First-principles data

[ωB97M-V/SMD//B3LYP-D4] third intermediate in the aqueous cleavage of the Si-P bond of SiH2(OH)-PH2 (a cluster model of phosphorus-doped silicon) by HF with H3O⁺, 3 further explicit waters, etchant at 1 mol/L, its parts already together, associative path; at this point: adduct: Si–P(leaving group) Wiberg bond index = 0.43, intrinsic atomic orbital partial charge on the central silicon atom = 1.25 e, IAO charge on the leaving P = 0.23 e, Wiberg bond index of the newly formed Si–F bond = 0.50